r2SCAN+rVV10 predicts that an α-phase In2Se3 monolayer (at -2% biaxial strain, uniform polarization reversal at fixed lattice, starting with the fourfold metal below and sixfold above, s is the path length over all atoms) (remark: not checked against measurements) has an energy relative to the start at s = 5.48 Å of 0 meV per 5-atom cell.